First-principles data

Calculations on EuC2 (I4/mmm) with r²SCAN yield a density of 5.82 g/cm³, an energy above competing phases of 37 meV/atom, a cohesive energy of 5.99 eV/atom and a states at Fermi level of 0.82 per eV per atom.